First-principles data

PET-OMATPES scaled to r2SCAN, in a cluster expansion on structures that the potential relaxed and DFT didn't predicts that Fe$_{6}$Ga$_{2}$B (P-62m) (pair: Fe Ga) has a share of antisites at 1000 K by a learned potential's cluster expansion, scaled to DFT of 0.0 % and an ordering energy by a learned potential's cluster expansion, scaled to DFT of 203 meV per atom.